DFT results

crystal; space group; system; functional; result; observed
Al3Hf2C2N3; Imm2; -; MACE-MPA-0 (machine-learned potential); lowest optical phonon frequency at Γ (imaginary shown as negative) -98.46 cm⁻¹; -
cubic PtZnAl; F-43m, cubic; -; MACE-MPA-0 (machine-learned potential); lowest optical phonon frequency at Γ (imaginary shown as negative) 164.7 cm⁻¹; -
wurtzite AlN; P63mc; +3.6% biaxial strain in the (0001) plane; PBE+D4; "lowest optical phonon frequency at Γ (imaginary shown as negative) 250.6 cm⁻¹; average ε∞ 4.610"; unstrained AlN (P63mc): electronic permittivity 4.6
NaLaTi2O6; P4/mmm; -; DFT-PBE; lowest optical phonon frequency at Γ (imaginary shown as negative) -68.27 cm⁻¹; -
monoclinic InGaAlSb3; Cm, monoclinic; -; PET-MAD-S 1.6 (machine-learned potential); lowest optical phonon frequency at Γ (imaginary shown as negative) 48.01 cm⁻¹; -
trigonal Ca6O4SeS; P-3m1, trigonal; -; SevenNet-0 (machine-learned potential); lowest optical phonon frequency at Γ (imaginary shown as negative) 64.31 cm⁻¹; -
tetragonal KTi2CP; P4mm, tetragonal; under biaxial strain of -1.5% in the (110) plane; DFT-PBEsol; lowest optical phonon frequency at Γ (imaginary shown as negative) 87.37 cm⁻¹; -
full-Heusler VFe2Al; -; ε_biax = +2% in the (110) plane, all other strains zero; WC; lowest optical phonon frequency at Γ (imaginary shown as negative) 203.7 cm⁻¹; -
alpha2-Ti3Al; -; -; DFT-PBE; lowest optical phonon frequency at Γ (imaginary shown as negative) 140.4 cm⁻¹; -
hexagonal LaBr3; P63/m, hexagonal; -; DFT-PBE; "lowest optical phonon frequency at Γ (imaginary shown as negative) 65.73 cm⁻¹; average ε∞ 4.396; n∞ (orientational average) 2.097; optical anisotropy Δn (ne − no) 0.111"; LaBr3 (P63/m): refractive index 2.05 (Ce-doped)
1T-TaSe2; -; ε_biax = +2% in the (0001) plane, all other strains zero; rev-vdW-DF2; lowest optical phonon frequency at Γ (imaginary shown as negative) 141.5 cm⁻¹; -
tetragonal AgV2Sb3; P-4m2, tetragonal; -; DFT-PBEsol; lowest optical phonon frequency at Γ (imaginary shown as negative) 76.47 cm⁻¹; -
trigonal InB3N2As2; P3m1, trigonal; -; GFN1-xTB (tight binding); lowest optical phonon frequency at Γ (imaginary shown as negative) -147.7 cm⁻¹; -
CsCl-type CaTl; Pm-3m; +2.25% shear strain between [001] and [110]; DFT-r2SCAN; lowest optical phonon frequency at Γ (imaginary shown as negative) 124.6 cm⁻¹; -
rhombohedral Cu2HN; R3m, rhombohedral; -; PET-MAD-S 1.6 (machine-learned potential); lowest optical phonon frequency at Γ (imaginary shown as negative) -413.6 cm⁻¹; -
Li2O; Fm-3m; +3.6% biaxial strain in the (110) plane, other dimensions held; PET-MAD-S 1.6 (machine-learned potential); lowest optical phonon frequency at Γ (imaginary shown as negative) 369.4 cm⁻¹; -
rhombohedral InCrO3; R3c, rhombohedral; -; MACE-MPA-0 (machine-learned potential); lowest optical phonon frequency at Γ (imaginary shown as negative) 139.0 cm⁻¹; -
rhombohedral LiGeSi; R3m, rhombohedral; -; PET-OMAD-S (machine-learned potential); lowest optical phonon frequency at Γ (imaginary shown as negative) 241.5 cm⁻¹; -
1T-TaS2; -; -1% [1-100] uniaxial strain; PBE+D3(BJ); lowest optical phonon frequency at Γ (imaginary shown as negative) 228.8 cm⁻¹; -
orthorhombic WMo2Si6; C222, orthorhombic; +2% [100] uniaxial strain; PET-MAD-S 1.6 (machine-learned potential); lowest optical phonon frequency at Γ (imaginary shown as negative) 158.5 cm⁻¹; -
omega-phase Ti; -; -; PET-OMAD-S (machine-learned potential); lowest optical phonon frequency at Γ (imaginary shown as negative) 109.2 cm⁻¹; -
orthorhombic LiInS2; Pna21, orthorhombic; under +1.5% shear between [100] and [010]; MACE-MPA-0 (machine-learned potential); lowest optical phonon frequency at Γ (imaginary shown as negative) 55.37 cm⁻¹; -
hexagonal Co4C2AsCl; P-6m2, hexagonal; -; PET-OMat-S (machine-learned potential); lowest optical phonon frequency at Γ (imaginary shown as negative) -42.72 cm⁻¹; -
wurtzite SiGe; P63mc; +3.6% biaxial strain in the (0001) plane, other dimensions held; GFN1-xTB (tight binding); lowest optical phonon frequency at Γ (imaginary shown as negative) 67.11 cm⁻¹; -
wurtzite BeO; P63mc, hexagonal; under biaxial strain of +3.6% in the (0001) plane; DFT-PBE; "lowest optical phonon frequency at Γ (imaginary shown as negative) 334.4 cm⁻¹; average ε∞ 3.114"; unstrained BeO (wurtzite, P63mc): electronic permittivity 3
trigonal Cu2CdSnO4; P-3m1, trigonal; -; SevenNet-l3i5 (machine-learned potential); lowest optical phonon frequency at Γ (imaginary shown as negative) 27.29 cm⁻¹; -
cubic SrTiO3; Pm-3m; +2.25% shear strain between [110] and [001]; DFT-r2SCAN; lowest optical phonon frequency at Γ (imaginary shown as negative) -42.15 cm⁻¹; -
cubic ZrO2; Fm-3m; at 6 GPa; DFT-PBE; "lowest optical phonon frequency at Γ (imaginary shown as negative) 247.3 cm⁻¹; average ε∞ 5.782; n∞ (orientational average) 2.405; optical anisotropy Δn (ne − no) 0.000"; "ZrO2 (cubic, Fm-3m) at ambient pressure: electronic permittivity 4.8, refractive index 2.15 (gemstone cubic zirconia); ZrO2 (phase not stated) at ambient pressure: size of the birefringence 0.07"
rhombohedral ordered CdSe0.5Te0.5; R3m, rhombohedral; -; PET-OMat-S (machine-learned potential); lowest optical phonon frequency at Γ (imaginary shown as negative) 31.14 cm⁻¹; -
tetragonal CaCdO2; P4/mmm, tetragonal; -; LAK; lowest optical phonon frequency at Γ (imaginary shown as negative) 143.4 cm⁻¹; -
L10 PdPt; -; -; DFT-PBE; lowest optical phonon frequency at Γ (imaginary shown as negative) 140.5 cm⁻¹; -
hexagonal PbZnSe2; P63mc, hexagonal; -; rVV10; lowest optical phonon frequency at Γ (imaginary shown as negative) 18.88 cm⁻¹; -